DFT results

Formula & Symmetry & System & Method & Remark & Result \\
\hline
AsSeCl & C2/m & - & optB88-vdW & - & average volume per atom 25.3 Å³/atom \\
Ga3AlP3N & R3m & - & PBEsol & - & isotropic shear modulus μ (Hill approximation) 52.82 GPa; Young's modulus (Voigt–Reuss–Hill average) 134.4 GPa; C11 170.0 GPa; C12 65.72 GPa; C13 50.81 GPa; C33 212.6 GPa \\
Ba$_{2}$Ca$_{2}$Au$_{4}$As$_{3}$P & Cm & under 1 GPa & HISS & - & theoretical bandgap energy 0.00 eV \\
TaPd$_{2}$ & I4/mmm & - & RPA@r²SCAN & - & E$_{form}$ -0.49 eV per atom \\
IrNiCu & I4mm & - & SevenNet-0 (machine-learned potential) & - & lowest zone-center optical phonon frequency (negative if imaginary) 120.8 cm^-1 \\
La$_{3}$YRh$_{4}$ & Cm & - & MACE-MPA-0 (machine-learned potential) & - & E$_{form}$ -0.76 eV per atom \\
HfVTi$_{2}$N$_{4}$ & I4/mmm & - & PET-OMAD-S (machine-learned potential) & not the ground state & average volume per atom 9.7 Å³/atom \\
MnRh2Ga & Fm-3m & - & HSE12 & - & average volume per atom 13.9 Å³/atom \\
ScCdNi$_{4}$ & F-43m & uniaxially strained by -2% along [001] & PBEsol & - & average volume per atom 12.9 Å³/atom \\
Si$_{4}$GePd$_{3}$ & R3 & - & rMS-RPBEl & - & average volume per atom 15.0 Å³/atom \\
ScAlN$_{2}$ & P4/nmm & under 4.5 GPa & r²SCAN & without LO-TO splitting & highest phonon wavenumber at q = 0 (without LO–TO splitting) 818 cm^-1 \\
Pb$_{3}$CdSe$_{2}$Te$_{2}$ & R3m & - & rev-vdW-DF2 & - & electron effective mass 0.17 m0 \\